DFT results

We ran DFT (r2SCAN) on cubic Ni3TiTe4 (space group P-43m) and found that its quadrupole asymmetry parameter for tellurium is 0.00.
We ran r2SCAN+U on orthorhombic Ba2MnO4 (space group Pnma) and found that its stiffness coefficient c44 is 17.8 GPa, its stiffness coefficient c55 is 29.3 GPa and its stiffness coefficient c66 is 15.4 GPa.